Computed values

## SrCoSn3 in I4mm
r²SCAN results
bulk resistivity times mean free path along the axis where the product is largest: 26.1 ×10⁻¹⁶ Ω m²

## C8H12FeN2O4S in Pmc21
r²SCAN+rVV10 results
occupation n_2p per N atom: 3.9
nitrogen 2p band centre (filled states only, valence band top at zero): -7.13 eV
occupation n_1s per H atom: 0.6
hydrogen 1s band centre (filled states only, valence band top at zero): -7.35 eV
occupation n_3d per Fe atom: 6.2
iron 3d band centre (filled states only, valence band top at zero): -2.98 eV

## Ca₃AlN₃ in P6₃/m
r²SCAN results
electron effective mass m*: 0.28 mₑ

## Li₈CoO₅F in P1
r²SCAN+U results
net magnetic moment μ: 0.00 μ_B/atom

## C12H22N4O2 in Fdd2
r²SCAN+rVV10 results
electron effective mass m*: 5.10 mₑ

## La₂PdSn₃ in Cm
r²SCAN results
44 component of the elastic stiffness tensor in Voigt notation: 38.1 GPa
55 component of the elastic stiffness tensor in Voigt notation: 21.6 GPa
66 component of the elastic stiffness tensor in Voigt notation: 29.2 GPa
15 component of the elastic stiffness tensor in Voigt notation: -0.8 GPa
25 component of the elastic stiffness tensor in Voigt notation: 10.3 GPa
35 component of the elastic stiffness tensor in Voigt notation: -4.6 GPa

## Sr₃Bi₂Te₂S₄ in R3̄m
r²SCAN+rVV10 results
energy above the convex hull: 12 meV atom⁻¹
atomization energy per atom: 4.07 eV per atom
volumetric mass density: 5.45 g cm⁻³
formation energy with SOC: -1.457 eV per atom

## ThMoB₄ in Cmmm
r²SCAN results
slope of ln(magnetic moment) vs. ln(volume): 3.27
bulk modulus of elasticity: 225 GPa

## RaMg2H6 in P4/mmm
r²SCAN results
nearest-neighbour Mg–H distance: 1.80 angstrom
nearest-neighbour Ra–H distance: 2.78 angstrom

## SrCrCoP2 in I-4m2
r²SCAN results
G: 44.7 GPa
tensile modulus: 110 GPa
ν: 0.23
volumetric mass density: 4.90 g cm⁻³
bulk modulus of elasticity: 67.2 GPa
universal elastic anisotropy index: 0.86

## Cs₂Ce₄Cu₄S₉ in C2/m
r²SCAN results
occupation n_5p per Cs atom: 6.0
occupied Cs 5p band centre relative to E_F: -9.31 eV
occupation n_5d per Ce atom: 1.8
occupation n_4f per Ce atom: 1.2
occupied Ce 4f band centre relative to E_F: -0.51 eV
occupation n_3d per Cu atom: 9.7

## BaCaI4 in P2/m
r²SCAN+rVV10 results
energy above the convex hull: 70 meV atom⁻¹
atomization energy per atom: 3.61 eV per atom
volumetric mass density: 4.16 g cm⁻³
formation energy with SOC: -1.885 eV per atom